Simulation summary

isolated slab with 8 metal-atom layers built from bulk P42/nmc HfO2 in the (112) orientation, +3% biaxially strained bare slab, indexed to a 3.6 × 3.6 × 5.2 Å cell; r²SCAN+rVV10 (remark: not checked against measurements; it may have no barrier to the lower form; only metastable); surface stress component parallel to the 5.19 Å lattice vector (positive = tensile): -5.48 N/m; surface stress σ_s perpendicular to the 5.19 Å cell vector (negative if compressive): 1.20 N/m; abs. shear surface stress (along the 5.19 Å cell axis): 0.03 N/m